Computed values

formula; space group; case; method; remark; result
tetragonal MgYSn2; I4/mmm; -; SCAN+rVV10; doubtful: it includes the strain energy of another functional's geometry; formation energy -0.53 eV per atom
α-GaN; -; Rh incorporated on the Ga sublattice (Rh_Ga), sublattice concentration 1/18; r²SCAN; -; "net spin magnetisation per cell 2 μ_B; maximum atom-resolved spin moment 1.121 μ_B"
tetragonal K3InBr4; I4/mmm; (100) slab, 13.1 Å thin film; GGA-PBEsol; -; computed minimum direct energy gap 2.690 eV
Pd5Ni4; Immm; (001) surface, 10.8 Å film; PET-OMat-S (machine-learned potential); -; surface energy 2.01 J m⁻²